DFT results

Formula; Symmetry; Method; Lowest zone-center optical phonon frequency (negative if imaginary) [cm^-1]
SnPtS4; P2/m; rVV10; 97.48
monoclinic Pb₆S₅Se; C2/m; SevenNet-l3i5 (machine-learned potential); 19.44
tetragonal ordered TiCoCuIn₀.₅Al₀.₅; P4̄m2; SevenNet-l3i5 (machine-learned potential); 45.28
tetragonal BiZrSc; P4/nmm; GGA-PBEsol; 63.65
tetragonal SnIn₂Au₅; I4/mmm; PET-OMat-S (machine-learned potential); 16.00
monoclinic C₃Si₇; Cm; PET-OMat-S (machine-learned potential); 148.7
rhombohedral Fe₂Se₃; R3̄; PET-OMat-S (machine-learned potential); 32.51
YAG (Al₅Y₃O₁₂); Ia3̄d; GGA-PBEsol; 116.9
CuBaOH; P4/nmm; MACE-MPA-0 (machine-learned potential); -561.0
Ru3Cu2Si5; R-3m; PET-OMat-S (machine-learned potential); -70.27
CaB2O4; I4/m; MACE-MPA-0 (machine-learned potential); -84.20
rhombohedral Al₃Pt₂Co₃; R3̄m; EAM (force field); 56.45